Computed values

Crystal	Symmetry	Method	Electronic DOS at the Fermi energy [per eV per atom]
Sc₃Pt₂Ga	P4/mmm, no. 123	DFT (r2SCAN)	0.46
Hf₄Bi₂SbP	P-3m1, no. 164	DFT (r2SCAN)	0.26
Co2C	Pnnm	DFT (r2SCAN)	0.46
Sc7Hf	Immm	DFT (r2SCAN)	1.11
LaMg4Ag2	P42/mnm	DFT (r2SCAN)	0.48
Nb₂VIr₉	P4/mmm, no. 123	DFT (r2SCAN)	0.34
Zr₂Pd₉Zn	P4/mmm, no. 123	DFT (r2SCAN)	0.42
HfIrPtZn	F-43m	DFT (r2SCAN)	0.51